Calculated properties

formula, system, functional, remark, formation energy with Fermi level in mid gap [eV]
B-type Dy₂O₃, "O interstitial (Oᵢ), in the growth regime where the defect forms most readily", r2SCAN with HSE06 band edges, further charges may be stable, 0.81